Calculated properties

KCo4P3O12 (space group Pnnm, No. 58) was studied in r2SCAN+U (remark: the magnetic order is undecided), where its maximum local magnetic moment equals 2.61 μ_B, its magnetisation μ0M equals 0.28 T and its energy gain of the FM state over the most stable alternative spin configuration equals -4 meV per magnetic atom.